Simulation summary

optB88-vdW//rev-vdW-DF2 predicts that the reaction Al(N(CH3)2)3* → Al(N(CH3)2)2* + N(CH3)2* on Al-terminated θ-CuAl2(001) precovered with 8.2 Cl per nm² (surface cell area 1.83 nm²) (remark: the same calculation in rev-vdW-DF2 missed its lab check on clean surfaces' barriers; the surface itself rearranges; the layer rearranges into a higher form than its reference, and a lower one may exist; getting through the layer probably has a higher barrier; only an estimate, as no saddle converged) has a forward activation barrier from the adsorbed reactant of 1.20 eV and an E<sub>TS</sub> − E(gas-phase reactant) of 0.24 eV. RPBE//rev-vdW-DF2 gives the reaction Rh(acac)(CO)2* → Rh(acac)(CO)* + CO* on Rh(111) precovered with 7.6 CO per nm² (1.57 nm² cell, acac: acetylacetonate) (remark: the reactant is unbound in this method, so this means little) a forward activation barrier from the adsorbed reactant of 0.51 eV. optB88-vdW//rev-vdW-DF2 gives the reaction MoO2(acac)2* → MoO2(acac)* + acac* on Mo(110) precovered with 9.1 O per nm² (1.75 nm² cell, acac: acetylacetonate) (remark: the same calculation in rev-vdW-DF2 missed its lab check on clean surfaces' barriers; the barrier may be too high, as the path starts above the reactants' lowest state; DFT didn't follow the whole path) a forward activation barrier from the adsorbed reactant of 0.99 eV, an E<sub>TS</sub> − E(gas-phase reactant) of -4.06 eV and a ΔΔE_TS (covered − clean, each vs. gas phase) of 1.85 eV. RPBE//rev-vdW-DF2 gives the reaction Ru(CH3)Cp(CO)2* → Ru(cyclo[CCHCHCHCH])(CH3)(CO)2* + H* on Ru(0001) precovered with 7.5 CO per nm² (surface cell area 1.59 nm²) (remark: the reactant is unbound in this method, so this means little) a forward activation barrier from the adsorbed reactant of 0.91 eV. RPBE//rev-vdW-DF2 gives the reaction Ni(EtCp)2* → Ni(cyclo[C(CHCH3)CHCHCHCH])(EtCp)* + H* on Al/Ni-terminated NiAl(110) precovered with 21.9 Ni per nm² (surface cell area 1.64 nm²) (remark: the program warned about an electronic state) a forward activation barrier from the adsorbed reactant of 0.81 eV and an E<sub>TS</sub> − E(gas-phase reactant) of 0.24 eV. optB88-vdW//rev-vdW-DF2 predicts that CH<sub>3</sub>CH<sub>2</sub>NH<sub>2</sub>* → CH<sub>2</sub>CH<sub>2</sub>NH<sub>2</sub>* + H* on Co/Si-terminated CoSi<sub>2</sub>(110) (remark: the same calculation in rev-vdW-DF2 missed its lab check) has a forward activation barrier from the adsorbed reactant of 1.08 eV and an E<sub>TS</sub> − E(gas-phase reactant) of -0.23 eV. optB88-vdW//rev-vdW-DF2 gives the surface reaction SiH<sub>2</sub>I<sub>2</sub>* → SiHI<sub>2</sub>* + H* over NiSi(111) (Ni/Si termination) at a Me-amd coverage of 1.9 per nm² (1.54 nm² cell, Me-amd: N,N'-dimethylacetamidinate) (remark: the same calculation in rev-vdW-DF2 missed its lab check on clean surfaces' barriers; a pose with a barely broken bond is lower; an adsorbed state may be short-lived; it may split as it lands; the layer rearranges into a higher form than its reference, and a lower one may exist; the search may have missed a lower arrangement of the layer; getting through the layer probably has a higher barrier; only an estimate, as no saddle converged) a forward activation barrier from the adsorbed reactant of 0.35 eV. RPBE//rev-vdW-DF2 gives AlH(CH<sub>3</sub>)<sub>2</sub>F* → AlH(CH<sub>3</sub>)<sub>2</sub>* + F* on Al/Ru-terminated RuAl(110) (remark: the barrier may be too low, as DFT didn't follow the whole path) a forward activation barrier from the adsorbed reactant of 0.76 eV.